The (100) surface of WCo3 in I4/mmm (8.9 Å film) was studied in GGA-PBEsol, where its surface energy per unit area equals 3.56 J m-2.
The neutral O interstitial (Oᵢ) in MgMnAu₁₄ in P4/mmm, No. 123 (relative to the pure elements, supercell of 32 atoms) was studied in r²SCAN+rVV10 (remark: doubtful: it includes the strain energy of another functional's geometry), where its defect formation energy equals 0.91 eV.
Within GFN1-xTB (tight binding), Ga₄As₂PBi in P-42m, No. 111 is found to have a shear sound speed (polycrystalline) of 2.133 km s⁻¹ and a Debye temperature from elastic constants of 237.2 K.
Au at the Cu position (AuCu) (site 1 of 2) in LaCu₆In₆ in C2/m, No. 12 (1/12 substitution) was studied in BLYP, where its electronic density of states near the Fermi level (within about 0.4 eV) equals 0.293 states/eV per atom.
Zr₃S₄Te₂ in P3m1, No. 156 was studied in r²SCAN+D3(BJ), where its electronic density of states near the Fermi level (within about 0.4 eV) equals 0.242 states/eV per atom.
Within optB86b-vdW, P at the Si position (PSi) (site 4 of 9) in Sn₂GeSi₉ in Pmm2, No. 25 (1/36 substitution) (remark: doubtful: it includes the strain energy of another functional's geometry) is found to have a substitution energy of 0.16 eV.
TmPd₂Si₂ in I4/mmm, No. 139 was studied in PBEsol+SOC, where its magnetization M equals 0.24 μ_B/atom.
Within r²SCAN, CaY₂Ag₆ in P6/mmm, No. 191 is found to have an electronic density of states near the Fermi level (within about 0.2 eV) of 0.583 states/eV per atom.
Within r²SCAN+rVV10, Sc at the As position (ScAs) (6-fold site) in As₂Se₃ in C2/m, No. 12 (1/12 substitution) is found to have a substitution energy of -4.61 eV.
Within rVV10, a neutral Se vacancy (site 2 of 4) in Sn2PtS2Se4 in P3m1 (36-atom cell) is found to have a theoretical gap between the highest occupied and lowest unoccupied levels of 0.000 eV.
Within r²SCAN+D4, a neutral Cl-on-Au antisite (ClAu) in Rb₂CuAuCl₆ in I4/mmm, No. 139 (40-atom supercell) is found to have a net spin magnetic moment per cell of 0.000 μ_B.
Within r²SCAN+D3(BJ), a freestanding sheet of Sc₂BiSbTe₆ in Cm, No. 8 (thickness of 2 layers) (remark: doubtful) is found to have an ionisation energy of 5.34 eV.